Calculated properties

Q: What does r2SCAN ΔSCF give for Os on Ge's site in diamond-cubic Ge (space group Fd-3m) (at the measured lattice, charge 0, atom: Ge with 1 Os at 2.38 Å and 3 Ge at 2.47 Å, 2.4 Å from the defect) (remark: such values missed their lab check; one k-point can split like atoms by about 0.3 eV)?
A: The Ge 2p binding energy shift with respect to the pristine bulk is -0.32 eV, the initial-state contribution to the Ge 2p core-level shift relative to the perfect crystal is -0.29 eV and the final-state term of the Ge 2p CLS (referenced to the defect-free bulk) is -0.03 eV.